| crystal | case | theory | TS C···H distance (bond cleavage) [Å] | abs(ν_imag) at the TS, rigid slab [1/cm] | total net Bader charge of the adsorbed species in the TS geometry [e] | zero-point energy correction to the forward activation energy [eV] |
|---|---|---|---|---|---|---|
| reaction Ru(C2H5)Cp(CO)2* → Ru(C2H4)Cp(CO)2* + H* on Ru(0001) precovered with 1.3 (Cp) per nm² | in-plane cell area 1.59 nm² | rev-vdW-DF2 | 1.56 | 985 | -1.12 | -0.19 |